DFT results

With PBE, we obtain for Zr2InS3 [P-3m1] (+0.8% biaxial strain in the (10-10) plane) a lattice constant c of 11.42 Å, a volumetric mass density of 4.879 g/cm^3, a mean nearest-neighbor separation of 2.730 Å, a shortest In nearest-neighbour distance of 3.466 Å, a longest center-to-vertex distance in the In coordination polyhedron of 3.703 Å and a (101̄0) out-of-plane strain of -0.462 %.